Relaxed structures from a DFT study of Si on B's site next to interstitial H in BN (P63/mmc); at the measured lattice

They can include metastable forms, forms that only their symmetry keeps from distorting, and reference structures, such as a clean host or a free molecule. Many lattices were held, and may come from another functional. Learned potentials proposed many of the starting structures, and made any amorphous part.

A supercell with the defect (83 B, 1 H, 84 N and 1 Si atoms, charge +1, net moment 1 μB), relaxed in HSE06:
169
Lattice="-8.764 6.5056 -6.661 -8.764 6.5056 6.661 8.764 6.5056 -6.661" pbc="T T T"
Si -1.148 12.248 -12.342
N -1.221 13.851 -11.825
N 0.083 11.54 -11.234
H -0.318 11.772 -10.313
B -6.263 9.396 -8.337
B -3.761 9.393 -8.315
B -1.257 9.391 -8.275
B 1.255 9.391 -8.266
B 3.757 9.395 -8.321
N -5.01 10.117 -8.326
N -2.506 10.117 -8.305
N -0.001 10.116 -8.25
N 2.504 10.118 -8.28
B -5.011 11.563 -8.329
B -2.51 11.56 -8.311
N -6.261 12.287 -8.328
N -3.756 12.285 -8.333
N -1.248 12.283 -8.311
B -6.261 13.732 -8.331
B -3.757 13.732 -8.333
B -1.253 13.737 -8.31
N -5.008 14.454 -8.332
N -2.504 14.453 -8.332
B -5.009 15.9 -8.331
N -6.262 16.623 -8.335
B 0.004 11.56 -8.216
B 4.979 5.786 -5.079
N 5.024 7.238 -5.086
B 6.26 8.001 -5.078
N -3.726 5.072 -4.995
N -1.234 5.07 -5.004
N 1.258 5.069 -4.991
N 3.746 5.064 -4.994
B -4.958 5.801 -4.966
B -2.476 5.797 -5.001
B 0.013 5.795 -4.997
B 2.501 5.794 -4.993
N -4.981 7.243 -4.975
N -2.482 7.241 -5
N 0.016 7.24 -4.997
N 2.517 7.239 -5.006
B -8.729 8.016 -4.999
B -6.223 7.974 -4.963
B -3.727 7.967 -4.997
B -1.231 7.964 -5.002
B 1.266 7.962 -4.999
B 3.767 7.963 -5.029
N -8.732 9.439 -4.957
N -6.234 9.412 -4.987
N -3.733 9.409 -5.011
N -1.233 9.408 -5.01
N 1.266 9.407 -5.001
N 3.769 9.408 -5.002
B -10 10.146 -4.979
B -7.478 10.148 -4.969
B -4.98 10.133 -5.007
B -2.482 10.132 -5.018
B 0.017 10.13 -5.008
B 2.516 10.128 -4.996
N -9.999 11.583 -4.978
N -7.486 11.585 -4.984
N -4.984 11.576 -5.018
N -2.485 11.577 -5.029
N 0.015 11.575 -5.016
B -8.744 12.296 -4.977
B -6.232 12.297 -5.004
B -3.734 12.299 -5.027
B -1.235 12.299 -5.022
N -8.744 13.742 -4.967
N -6.233 13.74 -5.001
N -3.736 13.745 -5.025
N -1.237 13.744 -5.026
B -10.002 14.449 -4.952
B -7.483 14.441 -4.966
B -4.983 14.464 -5.003
B -2.485 14.468 -5.023
N -4.985 15.913 -4.979
N -6.212 5.071 -4.9
N -7.485 7.243 -4.915
N -9.998 15.907 -4.911
N -7.478 15.891 -4.9
B -6.222 16.627 -4.916
B -7.403 5.82 -4.794
B -8.723 16.546 -4.793
N -1.262 12.291 -1.862
N -2.507 10.119 -1.751
B -2.517 11.561 -1.817
B -0.002 11.564 -1.776
N -3.761 12.288 -1.767
B -1.257 13.743 -1.817
N -2.508 14.458 -1.766
B -2.506 2.894 -1.711
B -0.002 2.893 -1.71
N -3.757 3.614 -1.671
N -1.254 3.614 -1.695
N 1.25 3.613 -1.679
B -1.253 5.06 -1.673
B 1.25 5.059 -1.67
N -2.505 5.783 -1.659
N -0.001 5.783 -1.666
B -2.506 7.228 -1.668
B -0.001 7.228 -1.672
N -3.758 7.951 -1.664
N -1.254 7.952 -1.68
N 1.251 7.951 -1.67
B -11.269 9.396 -1.665
B -8.766 9.398 -1.653
B -6.262 9.396 -1.66
B -3.76 9.395 -1.702
B -1.255 9.395 -1.727
B 1.251 9.395 -1.692
N -12.522 10.117 -1.663
N -10.018 10.118 -1.66
N -7.514 10.118 -1.658
N -5.011 10.119 -1.692
N -0.003 10.121 -1.727
B -15.026 11.563 -1.689
B -12.522 11.563 -1.659
B -10.019 11.564 -1.653
B -7.515 11.564 -1.661
B -5.014 11.563 -1.713
N -13.776 12.286 -1.663
N -11.271 12.286 -1.652
N -8.766 12.286 -1.651
N -6.263 12.287 -1.68
B -13.776 13.731 -1.666
B -6.262 13.732 -1.67
B -3.761 13.735 -1.749
N -15.028 14.454 -1.681
N -12.524 14.454 -1.651
N -5.01 14.456 -1.693
B -6.255 5.057 -1.6
B -3.755 5.06 -1.65
N -7.512 5.781 -1.586
N -5.008 5.782 -1.627
B -7.512 7.231 -1.613
B -5.008 7.228 -1.638
N -8.765 7.949 -1.644
N -6.261 7.95 -1.636
B -11.272 13.731 -1.644
B -8.766 13.731 -1.637
N -10.018 14.454 -1.633
N -7.513 14.455 -1.637
N -2.574 11.511 1.497
B -8.75 7.961 1.649
N -11.25 9.408 1.646
N -2.495 2.925 1.669
B -3.751 3.636 1.674
N -6.249 5.067 1.671
N -3.746 5.076 1.686
B -7.499 5.791 1.66
B -5.001 5.789 1.684
B -2.492 5.791 1.686
N -7.501 7.236 1.662
N -5.003 7.23 1.693
N -2.491 7.235 1.695
B -3.755 7.941 1.708
B -6.253 7.957 1.679
N -8.752 9.406 1.653
N -6.256 9.402 1.677
N -3.763 9.381 1.712
B -12.493 10.132 1.664
B -9.999 10.131 1.651
B -7.504 10.129 1.667
B -5.012 10.121 1.683
B -2.529 10.088 1.666
N -7.517 5.781 4.935
B -7.515 7.228 4.934
N -8.768 7.95 4.908
